First-principles data

Compound	Theory	log₁₀[ρ$_{c}$/(Ω cm²)]
atom of boron inserted among 1 Ti and 2 Si neighbours in a void of the amorphous Ti$_{0.50}$Si$_{0.50}$ contact film on Si (sample no. 4, site no. 2)	a tunnelling model on HSE06+SOC	-8.47